Computed values

Compound	Space group	System	Method	Remark	Result
Ir	Fm-3m, no. 225	freestanding 1.09-nm-thick (110)-oriented thin film, 8 atomic layers, with 9.5 H atoms/nm² adsorbed in an ordered layer on the top face, 300 K, current along [1-10], by projection on atomic spheres	r2SCAN meta-GGA	-	G_ads/G_total (ballistic, adsorbed H) 0.2 %; G_layer/G_total (ballistic, layer 1 from the top) 15.8 %; G_layer/G_total (ballistic, layer 2 from the top) 14.6 %; G_layer/G_total (ballistic, layer 3 from the top) 9.9 %; G_layer/G_total (ballistic, layer 4 from the top) 9.9 %; G_layer/G_total (ballistic, layer 5 from the top) 10.6 %
Mo	Im-3m, no. 229	freestanding 3-nm-thick (111)-oriented thin film, 33 atomic layers, 300 K, current along [10-1], by projection on atomic spheres	r2SCAN meta-GGA	-	G_layer/G_total (ballistic, layer 7 from the top) 2.4 %; G_layer/G_total (ballistic, layer 8 from the top) 3.0 %; G_layer/G_total (ballistic, layer 9 from the top) 2.7 %; G_layer/G_total (ballistic, layer 10 from the top) 3.4 %; G_layer/G_total (ballistic, layer 11 from the top) 2.8 %; G_layer/G_total (ballistic, layer 12 from the top) 3.2 %
CoSi2	Fm-3m, no. 225	freestanding 3.07-nm-thick (111)-oriented thin film, 30 atomic layers, both faces Si-terminated and cut 0.77 Å above the next Co layer, with 8.2 O atoms/nm² adsorbed in an ordered layer on the top face, 300 K, current along [10-1], by projection on atomic spheres	r2SCAN meta-GGA	-	G_layer/G_total (ballistic, layer 24 from the top, Si) 1.0 %; G_layer/G_total (ballistic, layer 25 from the top, Si) 1.1 %; G_layer/G_total (ballistic, layer 26 from the top, Co) 7.6 %; G_layer/G_total (ballistic, layer 27 from the top, Si) 1.0 %; G_layer/G_total (ballistic, layer 28 from the top, Si) 1.3 %; G_layer/G_total (ballistic, layer 29 from the top, Co) 9.6 %
Rh	Fm-3m, no. 225	freestanding 2.29-nm-thick (110)-oriented thin film, 17 atomic layers, 300 K, current along [1-10], by projection on atomic spheres	r2SCAN meta-GGA	magnetic here, unlike the bulk, perhaps spuriously; functionals differ widely on its moments	G_layer/G_total (ballistic, layer 1 from the top) 6.2 %; G_layer/G_total (ballistic, layer 2 from the top) 6.0 %; G_layer/G_total (ballistic, layer 3 from the top) 5.5 %; G_layer/G_total (ballistic, layer 4 from the top) 6.1 %; G_layer/G_total (ballistic, layer 5 from the top) 5.8 %; G_layer/G_total (ballistic, layer 6 from the top) 5.7 %
Cu	Fm-3m	free-standing 4.05 nm thick (110) film, 32 atomic layers, 300 K, current along [1-10], by projection on atomic spheres	r2SCAN meta-GGA	-	G_layer/G_total (ballistic, layer 7 from the top) 3.2 %; G_layer/G_total (ballistic, layer 8 from the top) 3.1 %; G_layer/G_total (ballistic, layer 9 from the top) 3.1 %; G_layer/G_total (ballistic, layer 10 from the top) 3.1 %; G_layer/G_total (ballistic, layer 11 from the top) 3.1 %; G_layer/G_total (ballistic, layer 12 from the top) 3.1 %